formula; symmetry; system; method; remark; result
unsupported 6-cation-layer Hf0.5Zr0.5O2 (101) slab cleaved from the tetragonal P42/nmc phase; -; indexed on a 3.6 × 3.6 × 5.2 Å cell, Hf and Zr in alternate planes, bare, doped with 2 N for O and 1 O vacancy per 45 Å² cell, dopants in the second cation layer; one-shot HSE06 on r2SCAN+rVV10 orbitals and geometries; "the same calculation in r2SCAN+rVV10 missed its lab check; the doped film is only metastable; the doped film is only metastable with the dopants in the middle"; segregation energy relative to the middle of the film (negative if favorable) -0.576 eV per N
w-AlN; -; In(Al), defect charge q = 0, orientation-averaged; HSE06 (partly with r2SCAN force constants) + T-matrix and Boltzmann transport; the same calculation in r2SCAN missed its lab check; "lattice thermal conductivity at 300 K for a defect concentration of 1 × 10¹⁷ cm⁻³ 338 W/m-K; κL at 300 K with 1 × 10¹⁸ defects/cm³ 324 W/m-K; κph (T = 300 K, n_def = 1 × 10¹⁹ cm⁻³) 262 W/m-K; κph (T = 300 K, N_def = 1 × 10²⁰ cm⁻³) 139 W/m-K; κ_lat(300 K) at a defect concentration of 1×10²¹ cm⁻³ 43.0 W/m-K"
aluminum-doped silicon (Fd-3m) with a substitutional dopant concentration of 3.9×10²⁰ cm⁻³ (0.781 at.%); -; periodically repeated neutral dopants, lattice constants fixed at the undoped r2SCAN values, no SOC; r2SCAN; not checked against measurements; "ΔE_VBM (doped minus undoped, host cores aligned) 0.081 eV; band-unfolding weight of the VBM state 92 %; proportion of the VBM wavefunction residing on Al 2.5 %; change in CBM energy due to doping, with the host atom cores as reference 0.027 eV; unfolded spectral weight of the conduction band minimum 99 %; CBM weight on Al 0.4 %"
gas-phase reaction WF6 + Si(OH)(NH2)3 → W(OSi(NH2)3)F5 + HF; -; "second reactant: a molecular model of a silanol on nitride; surface modeled: silicon nitride"; ωB97X-D3(BJ); -; "activation entropy ΔS‡ at 298 K and 1 bar for the singlet pathway from isolated reactants -167.3 J/(mol K); ZPE(TS) − ΣZPE(isolated reactants) for the singlet path -3.1 kJ mol⁻¹"
dissociative ionization of gaseous CuCl(N2) into Cu(N2) + Cl⁺ + 2 e⁻ by electron impact; -; -; PBE0-D3(BJ)//ωB97X-D3(BJ); "not checked against measurements; a ligand is only loosely held, with no true bond"; thermodynamic threshold (T = 0 K) 17.68 eV
ZrO2 (polar orthorhombic Pca2₁) doped with Mg on 3.12% of the cation sublattice and charge-balanced by vacancies on 1.56% of O sites; -; ε = +3% (biaxial), (111) film, Zr31MgO63 SQS supercell, uniform P reversal, oxygen moving across the cation planes via a Pbcm structure; r2SCAN+rVV10; "not checked against measurements; the polar phase is strongly distorted"; "polarization reversal barrier 150.0 meV per formula unit; energy of the switched state referenced to the as-built state, dopants staying on the same sites -2.9 meV per formula unit; half the switched polarization along c 75.1 μC cm⁻²; out-of-plane spontaneous polarization 42.1 μC cm⁻²"
dissociation of rearranged MoOS2⁺ into MoS2 and O⁺ in the gas phase; -; -; ωB97M-V//ωB97X-D3(BJ); "not checked against measurements; unsure, as CCSD(T) disagrees; spin-contaminated"; dissociation energy at 0 K 11.31 eV
surface step CHCHCHCHC* + O* → CHCCHCHC* + OH* on the (10-11) face of ruthenium; -; -; r2SCAN+rVV10//rev-vdW-DF2; the same calculation in rev-vdW-DF2 missed its lab check; activation barrier with respect to the separately adsorbed reactants 1.86 eV
Se + Zr system (two neutral atoms in free space); -; pair potential normalized to the Coulomb repulsion of the bare nuclei, lowest electronic state obtained; scalar-relativistic r2SCAN; not checked against measurements; "screening function χ at an internuclear separation of 0.3 Å 0.132; screening function χ at an internuclear separation of 0.35 Å 0.104; screening function χ at an internuclear separation of 0.4 Å 0.0821; screening function χ at an internuclear separation of 0.45 Å 0.0666; screening function χ at an internuclear separation of 0.5 Å 0.0548; screening function χ at an internuclear separation of 0.6 Å 0.0349"
gaseous tetrakis(tert-butoxo)hafnium (Hf(OtBu)4); -; Hf atom (bonded to 4 O), isolated molecule; PBEsol ΔSCF on r2SCAN+rVV10 geometries; "its lab check passed, but lacked some of these elements; its calibration, in a metal, may not carry over; less sure for a transition metal in a compound"; vacuum-referenced Hf 4f7/2 core-level binding energy calibrated against one experimental peak 20.77 eV
NiAl; #221; cleavage on the (211) plane, nickel and aluminum in the top layer of each fracture surface, split between planes spaced 1.17 Å apart; r2SCAN; -; "cleavage stress σ at an opening of 1.4 Å (unrelaxed) 17.4 GPa; cleavage stress σ at an opening of 1.9 Å (unrelaxed) 10.2 GPa; cleavage stress σ at an opening of 2.6 Å (unrelaxed) 4.59 GPa; cleavage stress σ at an opening of 3.6 Å (unrelaxed) 1.24 GPa"
the aqueous cleavage of the Si-N bond of Si(NHSiH3)2(OH)-NHSiH3 (a cluster model of silicon nitride) by HF; -; 3 further explicit waters, etchant at 1 mol/L, an alternative to the lowest path found, associative path; ωB97M-V/SMD//B3LYP-D4; "this method missed its lab check; ωB97M-V's Si-N barriers are far below those from measured etch rates"; free energy of activation ΔG_act (25 °C, max. rise from reactants or any prior minimum) 54.1 kJ mol⁻¹
bare Si(100) slab with p(2×2) dimer buckling; -; S atom (bonded to 2 C) of intact adsorbed thiophene, areal coverage of 0.85 per square nanometer; r2SCAN ΔSCF on r2SCAN+rVV10 geometries; not checked against measurements; "core-level S 2p3/2 binding-energy shift (relative to S bonded to 2 C in gaseous thiophene) -2.43 eV; initial-state part of the S 2p3/2 shift (relative to S bonded to 2 C in gaseous thiophene) -0.11 eV; final-state (screening) part of the S 2p3/2 shift (relative to S bonded to 2 C in gaseous thiophene) -2.32 eV"
gas-phase reaction GeMe3(OtBu) → GeMe3(OH) + Me2C=CH2; -; -; ωB97M-V//PBE0-D3(BJ); not checked against measurements; "one-step enthalpy of the transition state relative to the reactants at 298 K 247.0 kJ mol⁻¹; single-step Gibbs free energy barrier at 298 K and 1 bar 242 kJ mol⁻¹; single-step Gibbs free energy barrier at 500 K and 1 bar 240 kJ mol⁻¹; single-step Gibbs free energy barrier at 700 K and 1 bar 238 kJ mol⁻¹"
alpha-Al2O3; R-3c; Cu on Al's site, charge 0, spin 1, about C3 symmetry, nucleus: Cu with 6 O at 1.93 to 2.00 Å, part of the defect and with the most spin; DD-PBE0 on HSE06 geometries; "transition-metal guests' couplings missed their lab check; the orbital term is left out, and may be large"; axial hyperfine parameter b of copper-63 (A∥ = a_iso + 2b) -5.26 MHz
B1 MgO; -; substitutional vanadium on the magnesium site, neutral charge state, spin moment 3 μB, defect density 1×10²⁰ cm⁻³; r2SCAN + T-matrix and Boltzmann transport; "this method missed its lab check; leaves out scattering by the defect's spin or reorientation"; "mean rate of pure mass-difference scattering of phonons by defects at 2 THz 0.12 ns⁻¹; mean rate of pure mass-difference scattering of phonons by defects at 3 THz 0.80 ns⁻¹; mean rate of pure mass-difference scattering of phonons by defects at 4 THz 3.8 ns⁻¹; mean rate of pure mass-difference scattering of phonons by defects at 6 THz 77 ns⁻¹; mean rate of pure mass-difference scattering of phonons by defects at 8 THz 47 ns⁻¹; mean rate of pure mass-difference scattering of phonons by defects at 12 THz 16 ns⁻¹"
gaseous ScCl3(C2H4)⁻; -; doublet, anion of: trichloro(ethylene)scandium; ωB97X-D3(BJ); -; zero-point energy 1.493 eV
10-cation-layer rutile (P42/mnm) GeO2(100) slab in vacuum; -; adsorbate-free; r2SCAN+rVV10; "the same calculation in HSE06 missed its lab check; the k-mesh can miss a band edge"; ionization energy from the bulk VBM averaged over both surfaces 8.64 eV
the reaction MoO2(NH2)Br* → MoO2(NH2)* + Br* on Mo/N-terminated β-Mo2N(001); -; -; r2SCAN+rVV10//rev-vdW-DF2; this method puts whole depositions too far uphill; reaction energy E_rxn, non-interacting separate adsorbates 0.31 eV
the first transition state in the aqueous cleavage of the Si-H bond of Si(GeH3)(SiH3)(OH)-H (a cluster model of SiGe) by HF2⁻; -; "3 further explicit waters, etchant at 1 mol/L, associative path; at this point: Si-F forms"; ωB97M-V/SMD//B3LYP-D4; -; "Wiberg bond order between the central Si and the leaving H 0.88; central Si atomic charge (IAO) 0.82 e; IAO charge on the leaving H -0.18 e; Wiberg bond order of the Si–F bond being formed 0.21"
Mo; #229; step along [1-10] on the (110) surface, unreconstructed, monatomic step, from vicinal (5 5 -2), terrace width 7.8 Å; RPBE on rescaled PBEsol geometries; the same calculation in r2SCAN+rVV10 missed its lab check; "formation energy per step-edge period 663 meV; ledge energy per unit length 147.7 meV/Å"
wurtzite-type Zn0.67Mg0.33O containing Ge at 2.08% of cation sites and charge-balancing cation vacancies at 2.08% of cation sites; -; zero stress, single Zn30Mg16GeO48 SQS, monodomain state; PBEsol; the same calculation in r2SCAN+rVV10 missed its lab check; "piezoelectric strain constant d33 15.8 pm/V; piezoelectric strain constant d31 -6.9 pm/V; piezoelectric strain constant d15 -11.2 pm/V; effective d33,f of a film clamped by its substrate, along c 8.00 pm/V"
CaF2; Fm-3m; La on Ca's site, charge +1; r2SCAN; -; "q_Bader(F) averaged over 8 atoms 2.4 Å from the defect center -0.83 e; q_Bader(Ca) averaged over 7 atoms 3.9 Å from the defect center 1.69 e"
2×1-reconstructed Ge(100) with each dimer atom terminated by one H; -; reaction Ge-H* + BCl3 → Ge-BCl2* + HCl (ligand exchange on a hydrogen-ended surface), 1.28 nm² simulation cell; ωB97M-V//r2SCAN+rVV10 with a CCSD(T) cluster correction; not checked against measurements; "activation energy from the adsorbed state 1.49 eV; transition-state energy relative to the separated reactants 1.26 eV; reverse activation energy from the adsorbed products 1.05 eV; overall energy barrier including desorption (largest rise from any state to a later one) 1.49 eV"